Calculated properties

Rhenium substituting for gallium (ReGa) in IGZO (InGaZnO4) (No. 10) (Ga and Zn ordered in rows, charge +2, spin 1, about Cs symmetry, nucleus: Zn with 4 O at 1.93 to 2.07 Å, 3.29 Å from the atom with the most spin, mean of 2 alike) was studied in DD-PBE0 on HSE06 geometries (remark: the isotropic part lacks core polarization), where its ⁶⁷Zn isotropic hyperfine interaction A_iso equals 5.27 MHz and its ⁶⁷Zn dipolar hyperfine coupling T (A∥ = a_iso + 2T) equals 0.25 MHz.